DFT results

Q: What does GGA-PBEsol give for a CoAuCu4Sn6(1 0 0) slab in #12 (12.5 Å thin film)?
A: The N(E) within ~0.2 eV of EF is 0.567 states/eV per atom.

Q: What does HISS+SOC give for V2MoFe in Fm-3m?
A: The N(E) within ~0.2 eV of EF is 0.225 states/eV per atom.